Calculations on a V_O–H pair near the orthorhombic Hf0.5Zr0.5O2(100)/amorphous SiO2 heterointerface (orthorhombic Hf0.5Zr0.5O2 side, distance to interface 1 = 3.0 Å) with r²SCAN (remark: one site in one model; the same calculation in HSE06 missed its lab check) yield an E(+1/0) − Ev, orthorhombic Hf0.5Zr0.5O2 of 4.13 eV.
Calculations on H_i near the o-Hf0.5Zr0.5O2(100)/a-Al2O3 interface (6.4 Å into orthorhombic Hf0.5Zr0.5O2 from interface 1, bonded to 1 O in charge state +1 and to 1 Hf + 2 Zr in charge state -1) with HISS (remark: one site in one model; a metastable level in HSE06; the H stays a proton, with its electrons on the stack's own atoms; the same calculation in HSE06 missed its lab check) yield an E(+1/0) − Ev, orthorhombic Hf0.5Zr0.5O2 of 5.93 eV and an E(0/-1) − Ev, orthorhombic Hf0.5Zr0.5O2 of 3.15 eV.